r2SCAN+rVV10 gives a single Mo adatom on one layer of pseudomorphic Cu on Ir(111) (remark: the adatom is metastable, as it's lower once it enters or rearranges the surface; it's partly embedded in the top layer; the added element's arrangement is assumed) a shortest interatomic distance to Ir at the equilibrium adsorption site (lowest in energy) of 2.27 Å, an elevation above the unadsorbed surface's outermost atom at the energetically lowest site of 0.20 Å, a Bader charge q in the most favorable site of 0.74 e and an absolute value of the Hirshfeld-projected spin moment on the adatom, most stable site of 0.00 μB.